When a pair made of calcium on the hafnium site and magnesium on the hafnium site in m-HfO2 is calculated with HSE06 (remark: the host may rearrange around Ca_Hf–Mg_Hf(0); the host may rearrange around Ca_Hf(0)), the Eb (isolated defects minus complex) for neutral pair from neutral constituents is 1.07 eV.
When Sr on Zr's site next to Sr on Zr's site in monoclinic ZrO2 [P21/c] is calculated with HSE06 (remark: the host may rearrange around Sr_Zr–Sr_Zr(-2); the host may rearrange around Sr_Zr(0)), the Eb (isolated defects minus complex) for Sr_{Zr}^{2-} + Sr_{Zr}^{0} -> (Sr_{Zr}-Sr_{Zr})^{2-} is 1.05 eV.
We ran HSE06 on a pair made of carbon on the oxygen site and a gallium interstitial in beta-Ga2O3 [C2/m] and found that its Eb (isolated defects minus complex) for EF = Ev + Eg/2 is -0.22 eV, its Eb (isolated defects minus complex) for n-type limit, EF = Ec is 2.84 eV and its Eb (isolated defects minus complex) for neutral pair from neutral constituents is 3.56 eV.
We ran HSE06 on a pair made of zinc at a substitutional site and a fluorine interstitial in c-Si and found that its Eb (isolated defects minus complex) for Zn_{Si}^{0} + F_{i}^{+} -> (Zn_{Si}-F_{i})^{+} is 1.07 eV, its Eb (isolated defects minus complex) for Zn_{Si}^{-} + F_{i}^{+} -> (Zn_{Si}-F_{i})^{0} is 1.32 eV and its Eb (isolated defects minus complex) for Zn_{Si}^{2-} + F_{i}^{+} -> (Zn_{Si}-F_{i})^{-} is 1.51 eV.
When a pair made of boron on the nitrogen site and nitrogen on the boron site in hexagonal BN is calculated with HSE06 (remark: B_N(+1) may not be converged; N_B(+2) may not be converged), the Eb (isolated defects minus complex) for p-type limit, EF = Ev is 4.52 eV.
We ran HSE06 on a pair made of scandium on the gallium site and a lithium interstitial in hexagonal GaN and found that its Eb (isolated defects minus complex) for Sc_{Ga}^{0} + Li_{i}^{+} -> (Sc_{Ga}-Li_{i})^{+} is 0.10 eV.
When a pair made of boron on the aluminum site and oxygen on the nitrogen site in wurtzite AlN [P6_3mc] is calculated with PBE0, the Eb (isolated defects minus complex) for B_{Al}^{0} + O_{N}^{+} -> (B_{Al}-O_{N})^{+} is 0.85 eV, the Eb (isolated defects minus complex) for B_{Al}^{0} + O_{N}^{0} -> (B_{Al}-O_{N})^{0} is 1.41 eV and the Eb (isolated defects minus complex) for B_{Al}^{0} + O_{N}^{-} -> (B_{Al}-O_{N})^{-} is 1.31 eV.
We ran HSE06 on a pair made of gallium on the silicon site and oxygen on the carbon site in 4H-SiC and found that its Eb (isolated defects minus complex) for Ga_{Si}^{-} + O_{C}^{2+} -> (Ga_{Si}-O_{C})^{+} is 1.85 eV, its Eb (isolated defects minus complex) for Ga_{Si}^{-} + O_{C}^{+} -> (Ga_{Si}-O_{C})^{0} is 1.19 eV and its Eb (isolated defects minus complex) for Ga_{Si}^{-} + O_{C}^{0} -> (Ga_{Si}-O_{C})^{-} is 0.58 eV.
When a pair made of carbon on the oxygen site and gallium on the silicon site in quartz (SiO2) [P3_221] is calculated with PBE0 (remark: C_O–Ga_Si(-3) may not be converged; C_O–Ga_Si can rearrange into a lower defect), the Eb (isolated defects minus complex) for C_{O}^{2-} + Ga_{Si}^{-} -> (C_{O}-Ga_{Si})^{3-} is -1.43 eV.
We ran HSE06 on a pair made of carbon on the aluminum site and the aluminum vacancy in alpha-Al2O3 [R-3c] (remark: v_Al can rearrange into a lower defect) and found that its Eb (isolated defects minus complex) for C_{Al}^{+} + V_{Al}^{0} -> (C_{Al}-V_{Al})^{+} is 1.59 eV, its Eb (isolated defects minus complex) for C_{Al}^{+} + V_{Al}^{-} -> (C_{Al}-V_{Al})^{0} is 2.00 eV, its Eb (isolated defects minus complex) for C_{Al}^{+} + V_{Al}^{2-} -> (C_{Al}-V_{Al})^{-} is 2.23 eV and its Eb (isolated defects minus complex) for C_{Al}^{+} + V_{Al}^{3-} -> (C_{Al}-V_{Al})^{2-} is 2.41 eV.
When Y on La's site next to Y on La's site in hexagonal La2O3 [P-3m1] is calculated with HSE06, the Eb (isolated defects minus complex) for Y_{La}^{0} + Y_{La}^{+} -> (Y_{La}-Y_{La})^{+} is 0.19 eV and the Eb (isolated defects minus complex) for Y_{La}^{0} + Y_{La}^{0} -> (Y_{La}-Y_{La})^{0} is 0.03 eV.
We ran PBE0 on C on Si's site next to P on Si's site in β-Si3N4 [P63/m] (remark: C_Si–P_Si(-5) can rearrange into a lower defect; C_Si–P_Si(-5) has rearranged away from the named sites; the host may rearrange around C_Si–P_Si(-5); C_Si–P_Si(-5) may not be converged; some electrons of C_Si–P_Si(-5) may be the host's own; some electrons of P_Si(-3) may be the host's own) and found that its Eb (isolated defects minus complex) for C_{Si}^{2-} + P_{Si}^{3-} -> (C_{Si}-P_{Si})^{5-} is 0.25 eV.
When a pair made of fluorine on the oxygen site and strontium on the hafnium site in ordered Hf0.5Zr0.5O2 [Pc] (modeled as an ordered alloy) is calculated with HSE06 (remark: the host may rearrange around F_O–Sr_Hf(+2); the host may rearrange around Sr_Hf(+1)), the Eb (isolated defects minus complex) for F_{O}^{+} + Sr_{Hf}^{+} -> (F_{O}-Sr_{Hf})^{2+} is 0.38 eV.
We ran r2SCAN on a pair made of magnesium on the indium site and titanium on the indium site in bixbyite In2O3 [Ia-3] and found that its Eb (isolated defects minus complex) for Mg_{In}^{0} + Ti_{In}^{+} -> (Mg_{In}-Ti_{In})^{+} is 0.16 eV and its Eb (isolated defects minus complex) for Mg_{In}^{-} + Ti_{In}^{+} -> (Mg_{In}-Ti_{In})^{0} is 0.43 eV.